ScAlN2 (I-42d) by DFT (r2SCAN) → total-energy difference E − E_P-6m2 -33.20 meV atom⁻¹
GaS (P63/mmc), started as wurtzite by DFT (LDA) (remark: doubtful: it includes the strain energy of another functional's geometry) → total-energy difference E − E_P-6m2 291.0 meV atom⁻¹
SrCaO2 (P4/mmm) by LDA (VWN) (remark: doubtful: it includes the strain energy of another functional's geometry) → total-energy difference E − E_P-6m2 -71.32 meV atom⁻¹
AlN (aluminum nitride) (#187), WC-type before relaxation by DFT (LDA) (remark: doubtful: it includes the strain energy of another functional's geometry) → total-energy difference E − E_P-6m2 276.4 meV atom⁻¹
SnSb (P63/mmc) by rSCAN (remark: doubtful) → total-energy difference E − E_P-6m2 -215.9 meV atom⁻¹
CoCu (#221) by MACE-MPA-0 (machine-learned potential) → total-energy difference E − E_P-6m2 136.8 meV atom⁻¹